{"compound": "free-standing (111) slab of polar orthorhombic (Pca21) HfO2 with 5 cation layers", "system": "polar axis c, with 2 × (O replaced by 2 F) on each face per 45 Å² cell", "method": "PBEsol on r2SCAN+rVV10 geometries", "remark": "not checked against measurements", "ΔE_bulk of the parent phase relative to the m-phase (P21/c) [meV per cation]": 60.0}
{"compound": "free-standing (001) slab of polar orthorhombic (Pca21) Hf0.5Zr0.5O2 with 6 cation layers", "system": "polar axis c, Hf and Zr in alternate planes, with 2 NH3 taken up on each face per 26 Å² cell, faces named by its polarization as cut", "method": "PBEsol on r2SCAN+rVV10 geometries", "remark": "not checked against measurements", "ΔE_bulk of the parent phase relative to the m-phase (P21/c) [meV per cation]": 55.8}
{"compound": "substrate-free ZrO2 film 8 cation layers thick, cut parallel to the (100) plane of the tetragonal P42/nmc crystal", "system": "indexed on a 3.6 × 3.6 × 5.2 Å cell, with 1 × (O replaced by NH) on each face per 37 Å² cell", "method": "one-shot HSE06 on r2SCAN+rVV10 orbitals and geometries", "remark": "not checked against measurements", "ΔE_bulk of the parent phase relative to the m-phase (P21/c) [meV per cation]": 96.6}